## Co2Pt3Ni (C2/m), -1.5% equibiaxial strain in (001)
PBEsol results
lattice constant a: 13.50 Å
lattice constant b: 2.627 Å
lattice constant c: 4.544 Å
density: 16.41 g/cm³
mean distance to the nearest neighbour: 2.564 Å
shortest distance from Co to its first shell of neighbours: 2.556 Å

## GaB3N3P (Pmm2), at p = 8 GPa
HSE06@PBE results
computed band gap: 2.39 eV

## Cs2Ba2Cl5Br (Cmmm)
AM05 results
remark: doubtful
hole mass (harmonic mean over directions): 2.574 m_e

## MgCu2-type LaAl2
PET-OMat-S (machine-learned potential) results
shear modulus (Hill average): 47.41 GPa
Young's modulus (Hill average): 113.5 GPa
elastic constant C11: 139.2 GPa
elastic constant C12: 24.21 GPa
elastic constant C44: 41.66 GPa
measured: C11 144 GPa